{"compound": "ScAlN2", "space_group": "C2/m", "system": "uniaxial strain ε = -3% along [001]", "method": "PET-OMat-S (machine-learned potential)", "volume [Å³/atom]": 10}
{"compound": "FeSe", "space_group": "P63/mmc", "method": "PBEsol", "density [g/cm³]": 7.637, "mean distance to the nearest neighbour [Å]": 2.458, "lattice constant a [Å]": 3.721, "lattice constant c [Å]": 4.889, "mean distance from the Fe site to its 8 nearest neighbours [Å]": 2.465, "lab value": "density 6.7 g/cm³ (hexagonal, 298 K), a = 3.64, c = 5.97 Å (NiAs type)"}
{"compound": "wurtzite LiBr", "space_group": "P63mc", "system": "-3% uniaxial strain along [1-100]", "method": "r2SCAN", "theoretical smallest direct gap [eV]": 5.579, "lab value": "unstrained LiBr (rock salt, Fm-3m): band gap 7.6 eV (mostly low-temperature values)"}
{"compound": "S", "space_group": "P3221", "system": "at a pressure of 1.5 GPa", "method": "PBE+D3(BJ)", "static permittivity": 8, "lab value": "S (Fddd) at ambient pressure: static permittivity 4 (298 K)"}